Computed values

crystal & case & method & remark & desorption energy of the etching product [eV] \\
\hline
(10-14) facet of MgCl$_2$ & reaction Mg(OiPr)* + Cl* → Mg vacancy + MgCl(OiPr)(g) at a top Mg atom (originally bonded to 5 Cl), periodic surface cell, 1.56 nm² in area & HSE06-D3(BJ)//r2SCAN+rVV10 & not checked against measurements & 3.96 \\
Co(0001) with a single adatom & reaction Co(CH3COO)2* → Co(CH3COO)2(g) at the added Co atom (originally bonded to 3 Co), periodic surface cell, 1.31 nm² in area & RPBE//r2SCAN+rVV10 & not checked against measurements; another spin state is close in energy & 1.41 \\
(10-14) facet of NiCl$_2$ & reaction Ni(py)2* + 2 Cl* → Ni vacancy + NiCl2(py)2(g) (py = pyridine) at a top Ni atom (originally bonded to 5 Cl), periodic surface cell, 1.44 nm² in area & r2SCAN+rVV10 & not checked against measurements; a structure isn't fully relaxed; another spin state is close in energy & 2.14 \\
fluorinated α-Al$_2$O$_3$(0001) with 15.3 F/nm² & reaction Al(CH3CN)2* + 3 F* → Al vacancy + AlF3(CH3CN)2(g) at a top Al atom (originally bonded to 3 O and 3 F), periodic surface cell, 1.37 nm² in area & rev-vdW-DF2//r2SCAN+rVV10 & not checked against measurements; a state may be metastable & 2.45 \\
α-AlF$_3$ (11-20) & reaction Al* + 3 F* → Al vacancy + AlF3(g) at a top Al atom (originally bonded to 5 F), periodic surface cell, 1.39 nm² in area & r2SCAN+rVV10 & not checked against measurements & 4.28 \\
fluorinated β-Ga2O3(010), with 11.6 F per nm² & reaction Ga(NMe2)3* → Ga vacancy + Ga(NMe2)3(g) at a top Ga atom (originally bonded to 3 F and 2 O), 1.37 nm² cell & rev-vdW-DF2//r2SCAN+rVV10 & not checked against measurements; a state may be metastable; the surface is metastable, as it has a lower form & 4.84 \\
fluorinated rutile SnO$_2$(110) (9.3 F/nm²) & reaction Sn(CH3)4* → Sn vacancy + Sn(CH3)4(g) at a top Sn atom (originally bonded to 5 O and 1 F), periodic surface cell, 1.29 nm² in area & rev-vdW-DF2//r2SCAN+rVV10 & not checked against measurements; a state may be metastable; sensitive to the slab's thickness; the last uptake includes an O atom's return to its site & 0.73 \\
(10-14) facet of MnCl$_2$ & reaction Mn(hfac)* + Cl* → Mn vacancy + MnCl(hfac)(g) at a top Mn atom (originally bonded to 5 Cl), periodic surface cell, 1.58 nm² in area & ωB97M-V//r2SCAN+rVV10 & not checked against measurements & 2.60 \\
(100) facet of HfF$_4$ & reaction Hf(hfac)* + 3 F* → Hf vacancy + HfF3(hfac)(g) at a top Hf atom (originally bonded to 6 F), periodic surface cell, 1.52 nm² in area & RPBE//r2SCAN+rVV10 & not checked against measurements & 0.45 \\
(10-10) surface of fluorinated wurtzite-type ZnO, 11.9 F atoms/nm² & reaction Zn(OiPr)* + F* → Zn vacancy + ZnF(OiPr)(g) at a top Zn atom (originally bonded to 4 F and 1 O), periodic surface cell, 1.34 nm² in area & HSE06-D3(BJ)//r2SCAN+rVV10 & not checked against measurements; the surface is metastable, as it has a lower form & 3.17 \\
Ru(0001) with a single adatom & reaction Ru(acac)2* → Ru(acac)2(g) at the added Ru atom (originally bonded to 3 Ru), periodic surface cell, 1.57 nm² in area & RPBE//r2SCAN+rVV10 & not checked against measurements & 0.25 \\
CoCl2(10-14) & reaction Co(NMe2)* + Cl* → Co vacancy + CoCl(NMe2)(g) at a top Co atom (originally bonded to 5 Cl), 1.49 nm² cell & rev-vdW-DF2//r2SCAN+rVV10 & not checked against measurements; its electronic state is in doubt & 2.31 \\
(110) facet of MgF$_2$ & reaction Mg(NMe2)2* → Mg vacancy + Mg(NMe2)2(g) at a top Mg atom (originally bonded to 5 F), periodic surface cell, 1.58 nm² in area & rev-vdW-DF2//r2SCAN+rVV10 & not checked against measurements; a state may be metastable & 3.15 \\
(100) facet of HfF$_4$ & reaction Hf(CH3)4* → Hf vacancy + Hf(CH3)4(g) at a top Hf atom (originally bonded to 6 F), periodic surface cell, 1.52 nm² in area & r2SCAN+rVV10 & not checked against measurements & 2.34 \\
anatase TiO$_2$(101) covered with 10.3 F per nm² & reaction TiCl4* → Ti vacancy + TiCl4(g) at a top Ti atom (originally bonded to 4 O and 2 F), periodic surface cell, 1.16 nm² in area & RPBE//r2SCAN+rVV10 & not checked against measurements; a state may be metastable & -0.02 \\
fluorinated (-111) surface of monoclinic ZrO$_2$ with 18.0 F atoms per nm² & reaction ZrCl3* + F* → Zr vacancy + ZrFCl3(g) at a top Zr atom (originally bonded to already come out onto the surface, 6.4 Å from its site, and has 6 F), 1.33 nm² supercell with the surface rebuilt & RPBE//r2SCAN+rVV10 & not checked against measurements; the surface has many rebuilt forms, and lower ones may exist; the surface is metastable, as it has a lower form & 0.60 \\
chlorinated m-HfO$_2$(-111) with 9.2 Cl/nm² & reaction Hf(hfac)* + 3 Cl* → Hf vacancy + HfCl3(hfac)(g) at a top Hf atom (originally bonded to 4 O and 3 Cl), periodic surface cell, 1.31 nm² in area & r2SCAN+rVV10 & not checked against measurements; includes the strain of a crowded layer; may include a rearrangement of the surface & 2.12 \\
(0001) facet of LaF$_3$ & reaction La(en)* + 3 F* → La vacancy + LaF3(en)(g) (en = ethylenediamine) at a top La atom (originally bonded to 9 F), periodic surface cell, 1.33 nm² in area & r2SCAN+rVV10 & not checked against measurements & 6.36 \\
(01-12) facet of InF$_3$ & reaction In(OCH3)2* + F* → In vacancy + InF(OCH3)2(g) at a top In atom (originally bonded to 6 F), periodic surface cell, 1.17 nm² in area & rev-vdW-DF2//r2SCAN+rVV10 & not checked against measurements & 4.59 \\
(111) facet of BaF$_2$ & reaction Ba(CH3)* + F* → Ba vacancy + BaF(CH3)(g) at a top Ba atom (originally bonded to 7 F), periodic surface cell, 1.48 nm² in area & r2SCAN+rVV10 & not checked against measurements & 5.72 \\
(001) facet of CuCl$_2$ & reaction Cu(py)* + 2 Cl* → Cu vacancy + CuCl2(py)(g) (py = pyridine) at a top Cu atom (originally bonded to 4 Cl), periodic surface cell, 1.67 nm² in area & RPBE//r2SCAN+rVV10 & not checked against measurements; a lower magnetic state may exist; a state may be metastable; its electronic state is in doubt & 0.12 \\
(10-14) facet of FeCl$_2$ & reaction Fe(acac)* + Cl* → Fe vacancy + FeCl(acac)(g) at a top Fe atom (originally bonded to 5 Cl), periodic surface cell, 1.50 nm² in area & HSE06-D3(BJ)//r2SCAN+rVV10 & not checked against measurements; includes a rearrangement of the surface; the vacancy's form may be peculiar to r2SCAN+rVV10 & 3.11 \\
fluorinated bixbyite In2O3(111), with 3.4 F per nm² & reaction InH3* → In vacancy + InH3(g) at a top In atom (originally bonded to 3 O and 3 F), 1.78 nm² cell & r2SCAN+rVV10 & not checked against measurements; a state may be metastable & 2.99 \\
ZnF2(110) & reaction Zn(OCH3)2* → Zn vacancy + Zn(OCH3)2(g) at a top Zn atom (originally bonded to 5 F), 1.65 nm² cell & RPBE//r2SCAN+rVV10 & not checked against measurements & 1.89 \\
fluorinated bixbyite Y$_2$O$_3$(111), F areal density 3.1 × 10¹⁴ cm⁻² & reaction Y(hfac)3* → Y vacancy + Y(hfac)3(g) at a top Y atom (originally bonded to 3 O and 3 F), periodic surface cell, 1.94 nm² in area & rev-vdW-DF2//r2SCAN+rVV10 & not checked against measurements; a state may be metastable & 4.99 \\
δ-ZnCl2(100) & reaction Zn(CH3CN)* + 2 Cl* → Zn vacancy + ZnCl2(CH3CN)(g) at a top Zn atom (originally bonded to 4 Cl), 1.82 nm² cell & HSE06-D3(BJ)//r2SCAN+rVV10 & not checked against measurements & 2.45 \\
(100) facet of LiF & reaction Li(NMe3)* + F* → Li vacancy + LiF(NMe3)(g) at a top Li atom (originally bonded to 5 F), periodic surface cell, 1.18 nm² in area & ωB97M-V//r2SCAN+rVV10 & not checked against measurements & 3.76 \\
SnF4(001) & reaction Sn(hfac)* + 3 F* → Sn vacancy + SnF3(hfac)(g) at a top Sn atom (originally bonded to 6 F), 1.65 nm² cell & r2SCAN+rVV10 & not checked against measurements & 4.38 \\
amorphous AlOF & reaction Al(acac)2* + F* → Al vacancy + AlF(acac)2(g) at a top Al atom (originally bonded to 4 F and 2 O), 1.39 nm² supercell with the surface rebuilt & ωB97M-V//r2SCAN+rVV10 & not checked against measurements; a state may be metastable; one site of one small amorphous model & 5.04 \\
amorphous ZrF$_4$ & reaction Zr* + 4 F* → Zr vacancy + ZrF4(g) at a top Zr atom (originally bonded to 6 F), periodic surface cell, 1.39 nm² in area & rev-vdW-DF2//r2SCAN+rVV10 & not checked against measurements; one site of one small amorphous model & 2.39 \\
six-coordinated surface site of ScF$_3$(100) & reaction Sc(CH3)3* → Sc vacancy + Sc(CH3)3(g) at a top Sc atom (originally bonded to 6 F), periodic surface cell, 1.62 nm² in area & r2SCAN+rVV10 & not checked against measurements; includes a rearrangement of the surface; the vacancy's form may be peculiar to r2SCAN+rVV10 & 4.01 \\